B3N2P (Imm2, no. 44); r2SCAN; longest distance from N to its first shell of neighbours: 1.667 Å
CrMo2N6Ta3 (C2/m, no. 12), -1.5% biaxial strain in the (001) plane; PBE; longest distance from N to its first shell of neighbours: 2.260 Å; strain normal to the (001) plane: 0.752 %
Ta3N5 (Cmcm), -1% biaxial strain in the (001) plane; PBEsol; longest distance from N to its first shell of neighbours: 2.233 Å; strain normal to the (001) plane: 0.806 %
HfN2Zr (C2/m, no. 12), -3% uniaxial strain along [001]; PBE; longest distance from N to its first shell of neighbours: 2.305 Å; mean transverse strain: 0.682 %